{"formula": "methylated amorphous SiO2 with 2.8 Si-CH3/nm² and 1.4 OH/nm² (model of SiOCH)", "case": "reaction [C4H9O3P]H* + Ru(EtCp)(dmpd) → [C4H9O3P]Ru(EtCp)* + Hdmpd (Ru(EtCp)(dmpd) = (2,4-dimethylpentadienyl)(ethylcyclopentadienyl)ruthenium) at a full inhibitor layer of butylphosphonic acid (bound by BuPO3H2 + OH* → PC4H10O3* + H2O; 0.7 per nm²), 1.45 nm² surface unit cell", "xc": "ωB97M-V//r2SCAN+rVV10", "remark": "not checked against measurements; one patch of a glass that a learned potential made; the slab may have a lower form; the top may be a constrained point on the way into the layer", "ETS relative to the separated reactants [eV]": 0.82}
{"formula": "bare (0001) face of ruthenium", "case": "reaction Hf(NMe2)4 → C8H23HfN4* + H* (by C-H scission; Hf(NMe2)4 = tetrakis(dimethylamido)hafnium) at a full inhibitor layer of trimethylamine (bound by NMe3 → C3H8N* + ½ H2; 3.2 per nm²), 1.57 nm² surface unit cell", "xc": "optB88-vdW//r2SCAN+rVV10", "remark": "not checked against measurements", "ETS relative to the separated reactants [eV]": 0.48, "transition-state energy relative to the adsorbed state [eV]": 1.44, "TS energy on the inhibited surface relative to that on the uninhibited surface, each at its best site [eV]": 3.21, "reaction energy with the products still adsorbed, referenced to the separated reactants [eV]": -0.02}
{"formula": "a-Al2O3 with a surface OH coverage of 7.2 per nm²", "case": "reaction Ru(tmm)(CO)3 → Ru(tmm)(CO)2* + CO (Ru(tmm)(CO)3 = tricarbonyl(trimethylenemethane)ruthenium) at a full inhibitor layer of bis(dimethylamino)dimethylsilane (bound by SiMe2(NMe2)2 + H* → SiC4H12N* + C2H7N; 1.8 per nm²), 1.11 nm² surface unit cell", "xc": "optB88-vdW//r2SCAN+rVV10", "remark": "not checked against measurements; from a constrained structure, not a true saddle; one patch of a glass that a learned potential made; the slab has a lower form", "ETS relative to the separated reactants [eV]": 1.72, "transition-state energy relative to the adsorbed state [eV]": 2.44, "TS energy on the inhibited surface relative to that on the uninhibited surface, each at its best site [eV]": 1.15}
{"formula": "amorphous Si3N4 with 4.3 NH2 and 4.3 NH per nm²", "case": "reaction [CHO2]* + Mo(CO)6 → [CHO2]Mo(CO)5* + CO at a full inhibitor layer of HCOOH (bound by HCOOH + NH2* → CHO2* + NH3; 4.3 per nm²), 1.16 nm² cell", "xc": "ωB97M-V//r2SCAN+rVV10", "remark": "not checked against measurements; an unconfirmed saddle; its edge-sharing tetrahedra may be unusually reactive; one patch of a glass that a learned potential made; the slab has a lower form", "ETS relative to the separated reactants [eV]": 0.75, "transition-state energy relative to the adsorbed state [eV]": 1.37}
{"formula": "bare (110) face of tungsten", "case": "reaction Hf(OtBu)4 → C16H35HfO4* + H* (by C-H scission; Hf(OtBu)4 = tetrakis(tert-butoxo)hafnium) at a full inhibitor layer of butanal (bound by butanal → C4H7O* + ½ H2; 4.0 per nm²), less one molecule per cell,, 1.48 nm² surface unit cell", "xc": "r2SCAN+rVV10", "remark": "not checked against measurements", "ETS relative to the separated reactants [eV]": -0.14, "transition-state energy relative to the adsorbed state [eV]": 1.01, "TS energy on the inhibited surface relative to that on the uninhibited surface, each at its best site [eV]": 2.77, "reaction energy with the products still adsorbed, referenced to the separated reactants [eV]": -1.15}
{"formula": "amorphous HfO2 with 6.7 OH per nm²", "case": "reaction [C5H7O2]* + Hf(NMe2)4 → NMe2* + [C5H7O2]Hf(NMe2)3* (Hf(NMe2)4 = tetrakis(dimethylamido)hafnium) at a full inhibitor layer of acetylacetone (enol) (bound by Hacac + OH* → C5H7O2* + H2O; 3.3 per nm²), less one molecule per cell,, 1.19 nm² cell", "xc": "rev-vdW-DF2//r2SCAN+rVV10", "remark": "not checked against measurements; from a constrained structure, not a true saddle; one patch of a glass that a learned potential made; the constraint may raise the top", "ETS relative to the separated reactants [eV]": 1.50, "transition-state energy relative to the adsorbed state [eV]": 2.12}